Simulation summary

Formula, Symmetry, Method, Result
intermetallic Ta3Co3Rh2, Amm2, DFT-HSE06, density of states within about 0.4 eV of the Fermi energy 0.435 states/eV per atom; highest Gamma-point phonon wavenumber of the calculated cell 257.9 1/cm; mixing energy relative to Ta3Rh5 and Ta3Co5 in the Cmmm structure 27.74 meV per atom
magnesium hafnium phosphide (MgHfP2), R-3m, optB88-vdW, density of states within about 0.4 eV of the Fermi energy 0.168 states/eV per atom